Computed values

Q: What does r²SCAN+rVV10 give for an YbHg (111)/BaMg2As2 (0001) stack?
A: The minimum atom–atom distance between film and substrate is 2.79 Å and the potential step due to the interface dipole is -0.35 eV.

Q: What does r²SCAN+rVV10 give for a NbPd3 (001)/Nd2O2Te (102) stack?
A: The minimum atom–atom distance between film and substrate is 1.97 Å and the potential step due to the interface dipole is 2.17 eV.

Q: What does r2SCAN give for ZrZn2 on an AlN (10-10) substrate?
A: The interface energy per unit area is 1.60 J/m².

Task: estimate the r²SCAN+rVV10 result for a Ni (100)/Cu2HgGeS4 (001) stack (remark: this method failed a lab check: work of separation).
Answer: interfacial work of separation 2.47 J/m²

Q: What does r²SCAN+rVV10 give for F-43m SiC(111)B on F-43m BP(111)A, fit 3 (remark: not checked against measurements)?
A: The barrier height for holes going from the film to the substrate is -1.83 eV and the barrier height for electrons going from the substrate to the film is -1.52 eV.

Task: estimate the r²SCAN+rVV10 with HSE06 band edges result for 1L-GaSe in contact with Ru (11-20) (remark: the sheet didn't stay whole; this method failed a lab check: a barrier's change between two contacts, against spectra).
Answer: n-type SBH 1.003 eV and p-type SBH 1.985 eV

Q: What does r2SCAN give for crystalline W3TiN4 deposited on amorphous Al2O3, with 7 interfacial O atoms per nm² (remark: a learned potential made the glass)?
A: The work function of the metal surface exposed by separating the interface is 6.060 eV.

Q: What does r²SCAN+rVV10 give for a TiN (100)/PbZrO3 (001) stack?
A: The minimum atom–atom distance between film and substrate is 2.07 Å and the potential step due to the interface dipole is 0.36 eV.

Q: What does r²SCAN+rVV10 give for CuZn(110) on Mo2C(101) (ζ-Fe2N structure)?
A: The interfacial distance is 1.87 Å.

Q: What does r²SCAN+rVV10 with HSE06 band edges give for 1L-HfS2 in contact with ZrN (100) (remark: this method failed a lab check: a barrier's change between two contacts, against spectra)?
A: The n-type SBH is 0.216 eV and the p-type SBH is 1.837 eV.

Task: estimate the r2SCAN result for PdCoO2 on ZnSe(110).
Answer: interface energy per unit area -0.75 J/m²

Q: What does r²SCAN+rVV10 give for P63/mmc MoSe2(0001) on P2/c LuTaO4(010)?
A: The interfacial work of separation is 0.29 J/m², the minimum atom–atom distance between film and substrate is 3.11 Å and the potential step due to the interface dipole is 0.04 eV.

Q: What does r²SCAN+rVV10 give for Fd-3m Si(110) on I-42d CuGaSe2(110) (remark: this method missed its lab check)?
A: The barrier height for electrons going from the substrate to the film is 0.10 eV.

Task: estimate the r²SCAN with HSE06 band edges result for Y5Ge3 on a Ge (111) substrate.
Answer: n-type SBH 0.52 eV and p-type SBH 0.13 eV

Q: What does r2SCAN give for cubic GaN (F-43m) (remark: a coarse k-mesh leaves it low)?
A: The electronic dielectric constant is 5.5.
As measured, it has an electronic permittivity of 5.3 (zincblende, 300 K).

Q: What does r²SCAN+rVV10 give for a bcc W (110)/InP (110) stack (remark: this method failed a lab check: work of separation)?
A: The interfacial work of separation is 2.71 J/m².

Q: What does dielectric-dependent PBE0 give for amorphous Ti0.7Ta0.3O2.15 on 4H-SiC (remark: a learned potential made the glass)?
A: The theoretical band gap of the dielectric is 4.877 eV.

Task: estimate the r²SCAN+rVV10 result for C2/c LuNbO4(010) on P63mc CdSe(11-20).
Answer: interfacial work of separation 0.52 J/m², minimum atom–atom distance between film and substrate 2.38 Å and potential step due to the interface dipole -0.02 eV

Q: What does HSE06 give for S substituting for Si at the type-B NiSi2(111)/Si(111) interface (1.95×10¹⁴ atoms/cm²) (remark: a lone dopant may differ; an idealized interface; the same calculation in r2SCAN failed its lab check)?
A: The impurity segregation energy (interface minus bulk NiSi2) is -1.23 eV and the electron Schottky barrier height shift, doped minus undoped is -0.45 eV.

Task: estimate the r2SCAN result for MgPd on a ZnO (0001) substrate.
Answer: interface energy per unit area -0.20 J/m²

Q: What does r²SCAN with hybrid band edges give for amorphous HfSiO4/4H-SiC (remark: a learned potential made the glass; this method failed a lab check: barrier for electrons)?
A: The conduction band discontinuity (insulator relative to the semiconductor) is 1.561 eV.

Q: What does r²SCAN+rVV10 give for a Tc (10-11)/Rh2O3 (100) stack (remark: this method failed a lab check: work of separation)?
A: The interfacial work of separation is 3.88 J/m².

Task: estimate the HSE06 + SOC result for ZnS0.75Te0.25/Hg0.5625Zn0.4375S0.9375Te0.0625 on GaAs(001).
Answer: barrier height for electrons going from the first layer to the second layer -1.267 eV, barrier height for holes going from the first layer to the second layer 0.265 eV, theoretical band gap of the first layer 2.212 eV and theoretical band gap of the second layer 1.211 eV

Task: estimate the r²SCAN+rVV10 with HSE06 band edges result for LaYO3 (100) grown on Ag2SeO4 (011).
Answer: barrier height for holes going from the film to the substrate 0.38 eV and barrier height for electrons going from the substrate to the film 4.70 eV

Q: What does r2SCAN give for NbTa deposited on amorphous SiO2 (remark: a learned potential made the glass)?
A: The effective metal work function is 4.028 eV, the work function of the metal surface exposed by separating the interface is 3.811 eV and the work per unit area to separate the interface without relaxation is 2.547 J/m².

Task: estimate the HSE06 + SOC result for the Ge/Si0.75Ge0.21875Sn0.03125 interface, coherently strained to (001)-oriented Ge.
Answer: barrier height for electrons going from the first layer to the second layer -0.530 eV, barrier height for holes going from the first layer to the second layer 0.389 eV, theoretical band gap of the first layer 0.716 eV and theoretical band gap of the second layer 0.574 eV

Q: What does r²SCAN+rVV10 give for Mo (110) on MnP-type NiSi (011)?
A: The interfacial distance is 1.73 Å.

Task: estimate the r²SCAN+rVV10 result for a B (01-12)/SnO2 (100) stack.
Answer: interfacial work of separation 3.43 J/m², minimum atom–atom distance between film and substrate 1.41 Å and potential step due to the interface dipole -0.54 eV

Q: What does r²SCAN+rVV10 with HSE06 band edges give for Hf2N2S (0001) grown on PbS (100)?
A: The barrier height for holes going from the film to the substrate is -0.62 eV.

Task: estimate the r²SCAN+rVV10 result for a Co2MnSi (110)/LiO (11-20) stack.
Answer: minimum atom–atom distance between film and substrate 1.84 Å and potential step due to the interface dipole 1.67 eV

Task: estimate the r²SCAN+rVV10 result for an YScO3 (001)/SrRuO3 (100) stack (remark: an idealized interface; this method failed its lab check).
Answer: clamped-ion inverse interface capacitance 2.3 m²/F and EOT adder in the frozen-ion approximation 0.8 Å

Q: What does r²SCAN+rVV10 give for Al (001) on C (111) (diamond type)?
A: The interfacial distance is 1.80 Å.